DFT results

Formula, Space group, System, Functional, DMFT Drude plasma energy [eV], DMFT-calculated plasma edge position [eV], Real part of the dielectric function at 1064 nm from DMFT, Imaginary part of the dielectric function at 1064 nm from DMFT
perovskite SrMoO3, Pm-3m, "u: 2.9, j: 0.29, wavelength: 1064", PBEsol+DMFT, 4.48, 2.02, -10.8, 2.7